DFT results

DFT-HSE06 predicts that NaPF6 in R-3m has a calculated band gap of 9.59 eV.
DFT-r2SCAN gives VWP in Pnma an energy of formation of -0.49 eV per atom.
DFT-r2SCAN gives SrZrN2 in #129 a volume of 17.0 Å³ per atom.
DFT (LDA) predicts that HfNiBe in P-6m2 has a net moment of 0.00 μB per atom.